Computed values

| compound | system | functional | remark | result |
|---|---|---|---|---|
| MoO2Cl2 + Si2H6 → MoH(O)2Cl + SiH3SiH2Cl (gas-phase ligand exchange) | - | PBE0-D3(BJ)//ωB97X-D3(BJ) | not checked against measurements | molar reaction enthalpy ΔrH at T = 298 K 45.3 kJ/mol |
| gas-phase reaction VO(NMe2)3 → V(O)H(NMe2)2 + MeN=CH2 | - | CCSD(T)//PBE0-D3(BJ) | not checked against measurements | ΔH(298 K) of reaction 171.7 kJ/mol |
| gas-phase reaction RuOF4 → RuF4 + O | - | optB88-vdW//PBE0-D3(BJ) | not checked against measurements | enthalpy change for the reaction at 298 K 442.1 kJ/mol |
| gas-phase reaction As(NHtBu)3 → As(NH2)(NHtBu)2 + Me2C=CH2 | - | PBE0-D3(BJ) | not checked against measurements | ΔH(298 K) of reaction 74.2 kJ/mol; reaction entropy ΔSr (298 K, 1 bar) 207 J/(mol K) |
| the gas-phase reaction Pb(OiPr)2 → Pb(OH)(OiPr) + propene | - | CCSD(T)//PBE0-D3(BJ) | not checked against measurements | ΔH(298 K) of reaction 57.9 kJ/mol |
| gas-phase reaction Rh2Cl2(PF3)4 → Rh2Cl2(PF3)3 + PF3 | - | r2SCAN-D4//PBE0-D3(BJ) | not checked against measurements; the program warned about an electronic state | enthalpy change for the reaction at 298 K 226.3 kJ/mol |
| the gas-phase reaction Ru(C2H5)Cp(CO)2 + cyclo[OSiH2OSiH2OSiH2OSiH2] → Ru(OSiH2OSiH2OSiH2OSiH2CH2CH3)Cp(CO)2 | second reactant: a molecular model of a siloxane ring of four Si; surface modeled: silica | r2SCAN-D4//ωB97X-D3(BJ) | not checked against measurements | molar reaction enthalpy ΔrH at T = 298 K 92.3 kJ/mol |
| the gas-phase reaction Sn(OEt)2 → Sn(OH)(OEt) + C2H4 | - | PBE0-D3(BJ) | not checked against measurements | ΔH(298 K) of reaction 66.2 kJ/mol; reaction entropy ΔSr (298 K, 1 bar) 160 J/(mol K) |
| gas-phase protolysis Pt(CH3)3Cp + CH3OH → Pt(CH3O)(CH3)2Cp + CH4 | - | PBE0-D3(BJ)//ωB97X-D3(BJ) | the same calculation in ωB97M-V missed its lab check on transition metals' reaction enthalpies | molar reaction enthalpy ΔrH at T = 298 K 26.6 kJ/mol |
| gas-phase reaction CH3C(CH2)OH → CH3C(CH2)O + H | - | ωB97M(2)//PBE0-D3(BJ) | - | enthalpy change for the reaction at 298 K 353.7 kJ/mol |
| gas-phase reaction Al(CH3CH(CH3)O)(CH3)2 → Al(CH3CH(CH3)O)(CH3) + CH3 | - | RPBE//PBE0-D3(BJ) | not checked against measurements | enthalpy change for the reaction at 298 K 303.4 kJ/mol |
| gas-phase reaction Rh(hfac)(chd) + H2 → RhH(chd) + Hhfac | chd: 1,3-cyclohexadiene, hfac: hexafluoroacetylacetonato | PBE0-D3(BJ) | not checked against measurements | ΔH(298 K) of reaction 191.5 kJ/mol; reaction entropy ΔSr (298 K, 1 bar) 85 J/(mol K) |
| gas-phase reaction B(OEt)3 → B(OH)(OEt)2 + C2H4 | - | r2SCAN-D4//PBE0-D3(BJ) | not checked against measurements | ΔH(298 K) of reaction 63.9 kJ/mol |
| gas-phase reaction Sr(NEt2)2 → SrH(NEt2) + EtN=CHMe | - | CCSD(T)//PBE0-D3(BJ) | not checked against measurements | ΔH(298 K) of reaction 162.1 kJ/mol |
| the gas-phase reaction SnMe4 + H2O → SnMe3(OH) + CH4 | - | r2SCAN-D4//PBE0-D3(BJ) | not checked against measurements | ΔH(298 K) of reaction -59.3 kJ/mol |
| gas-phase reaction Hhfac → CF3CCC(CF3)O + H2O | Hhfac: hexafluoroacetylacetone (enol), hfac: hexafluoroacetylacetonate | ωB97M(2)//PBE0-D3(BJ) | not checked against measurements | enthalpy change for the reaction at 298 K 198.7 kJ/mol |
| the gas-phase reaction MoOF3 → MoOF2 + F | - | ωB97M(2)//PBE0-D3(BJ) | - | enthalpy change for the reaction at 298 K 451.4 kJ/mol |
| the gas-phase reaction Si(nBu)(NMe2)3 → SiH(NMe2)3 + C4H8 | C4H8: 1-butene | ωB97M-V//PBE0-D3(BJ) | not checked against measurements | ΔH(298 K) of reaction 122.7 kJ/mol; G(products) − G(reactants) at 298 K and 1 bar 69 kJ/mol; G(products) − G(reactants) at 500 K and 1 bar 31 kJ/mol; G(products) − G(reactants) at 700 K and 1 bar -8 kJ/mol |
| gas-phase reaction IrCp(cod) + NH3 → Ir(NH2)(cod) + CpH | cod: 1,5-cyclooctadiene | PBE0-D3(BJ) | not checked against measurements; a species has a lower, rearranged form | ΔH(298 K) of reaction 223.0 kJ/mol; reaction entropy ΔSr (298 K, 1 bar) 40 J/(mol K) |
| gas-phase reaction HfCl4 + SiH(OSiH3)3 → Hf(Si(OSiH3)3)Cl3 + HCl | second reactant: a molecular model of a hydride; surface modeled: silica | ωB97M-V//ωB97X-D3(BJ) | not checked against measurements; the new group bends back onto the metal, which a surface may not allow | molar reaction enthalpy ΔrH at T = 298 K 219.2 kJ/mol; Gibbs free energy change for the reaction at 100 °C and 1 bar 224.4 kJ/mol; Gibbs free energy change for the reaction at 200 °C and 1 bar 226.6 kJ/mol; Gibbs free energy change for the reaction at 300 °C and 1 bar 228.7 kJ/mol; Gibbs free energy change for the reaction at 400 °C and 1 bar 230.8 kJ/mol |
| the gas-phase reaction Si(CH3)3(OCH3) + Si(OH)(OSiH3)3 → Si(CH3)3(OSi(OSiH3)3) + CH3OH | second reactant: a molecular model of a lone silanol; surface modeled: silica | r2SCAN-D4//ωB97X-D3(BJ) | not checked against measurements | molar reaction enthalpy ΔrH at T = 298 K -25.1 kJ/mol |
| gas-phase ligand exchange Si(CH3)3(N(CH3)2) + Si2H6 → SiH(CH3)3 + CH3N(CH3)SiH2SiH3 | - | PBE0-D3(BJ)//ωB97X-D3(BJ) | not checked against measurements | molar reaction enthalpy ΔrH at T = 298 K 14.9 kJ/mol |
| the gas-phase reaction Zn(iBu)Cl → ZnHCl + Me2C=CH2 | - | PBE0-D3(BJ) | not checked against measurements | ΔH(298 K) of reaction 103.0 kJ/mol; reaction entropy ΔSr (298 K, 1 bar) 151 J/(mol K) |
| gas-phase reaction Mo(acac)3 → Mo(acac)2(CH3) + CH3C(O)CHCO | acac: acetylacetonate | r2SCAN-D4//PBE0-D3(BJ) | not checked against measurements | enthalpy change for the reaction at 298 K 311.3 kJ/mol |